binary-encounter-Bethe (BEB) theory on Hartree-Fock orbitals with an ωB97M-V threshold gives gaseous HfMe4 (name: tetramethylhafnium) (remark: not checked against measurements; Hartree-Fock's electronic state may differ from DFT's) a peak electron-impact TICS of 17.4 Å² and an electron energy at the ionization cross section maximum of 69 eV.
PBE0-D3(BJ)//ωB97X-D3(BJ) predicts that the gas-phase dissociative electron attachment e⁻ + MeOH → OCH3⁻ + H (parent molecule: methanol) (remark: not checked against measurements) has a thermochemical onset at 0 K of 2.82 eV.
PBE0-D3(BJ)//ωB97X-D3(BJ) predicts that the gas-phase dissociative electron attachment e⁻ + Ta(SiMe3)F4 → Ta(SiMe3)F3 + F⁻ (remark: not checked against measurements) has a thermochemical onset at 0 K of 2.75 eV.
DD-RSH-CAM predicts that H_Te in ZnTe (remark: this method missed its lab check on levels) has a FWHM at 300 K of the luminescence from hole capture by a centre of charge -2 of 0.41 eV.
optB88-vdW//rev-vdW-DF2 predicts that the step in which adsorbed MoHO2Cl and adsorbed H react to give adsorbed MoO2Cl and adsorbed H2 on Mo(110) (remark: this method puts whole depositions too far uphill) has an energy of reaction with all species adsorbed separately of 0.76 eV.
rev-vdW-DF2 predicts that the dissociation of adsorbed HCHO into adsorbed CH2 and O on W(110) has a length of the breaking C-O bond in the transition state of 1.86 Å, an absolute value of the transition-state imaginary frequency, frozen slab of 493 cm^-1, a q_Bader(ads) at the TS of -1.28 e and a ZPVE correction to the forward barrier height of -0.06 eV.
ωB97M(2)//PBE0-D3(BJ) predicts that the gas-phase reaction ZnCl2 + HF → ZnFCl + HCl (remark: not checked against measurements) has a reaction enthalpy ΔHr at T = 298 K of 57.9 kJ mol⁻¹.
ωB97X-D3(BJ) predicts that the gas-phase addition pathway from RuOF4 + NH3 to Ru(NH2)(OH)F4 has a Hirshfeld atomic charge on ruthenium in reactant 1 of 1.00 e, a bond distance d(H–N) (reactant 2, reacting bond) of 1.01 Å and a MBO of the reacting H–N bond in reactant 2 of 1.00.
PBEsol ΔSCF on r²SCAN+rVV10 geometries predicts that an N atom (in C4H12N2Si; bonded to 2 C and Si, and to Ru of the surface) of reacted SiH2(NMe2)2 (split into C4H12N2Si (on O and Ru) and 2 × H (on Ru)) on Ru(0001)-(2×2) with 0.25 ML of O in hcp sites (areal coverage of 0.99 per square nanometer) (remark: not checked against measurements; other products may be lower) has a core-level N 1s binding-energy shift (relative to N bonded to 2 C and Si in gaseous SiH2(NMe2)2, after adding the adsorbate-free surface's work function) of -0.02 eV.
HSE06 predicts that v_Al in α-Al2O3 (R-3c) (charge 0, spin 3/2, about C3 symmetry, nucleus: Al with 6 O at 1.76 to 2.08 Å, 1.94 Å from the atom with the most spin, mean of 3 alike) (remark: the ground state is unsure; the isotropic part lacks core polarization) has a ²⁷Al Fermi contact coupling A_iso of -5.44 MHz and an axial part b of the aluminum-27 hyperfine interaction (A∥ = A_iso + 2b) of 0.45 MHz.
ωB97X-D3(BJ) (ωB97X-V for some structures) predicts that the product complex (PC) for the ligand exchange RuF5(g) + Zn(C2H5)2(g) → Ru(C2H5)F4(g) + Zn(C2H5)F(g) (S = 3/2) (remark: spin-contaminated) has a ΔS(298 K, 1 bar) relative to separated reactants of -147.6 J/(mol K).
ωB97X-D3(BJ) predicts that gaseous Te(NCO)2⁻ (doublet, anion of: bis(isocyanato)tellurium) has a Hirshfeld charge on Te of 0.12 e, a Hirshfeld charge on each isocyanato ligand of -0.56 e, a Hirshfeld atomic spin population of tellurium of 0.85 and a Hirshfeld spin population on each isocyanato ligand of 0.07.